crystal	symmetry	functional	density of states N(E) averaged over approximately E_F ± 0.2 eV [states/eV per atom]
ZnIrCa	Imma	optB86b-vdW	0.714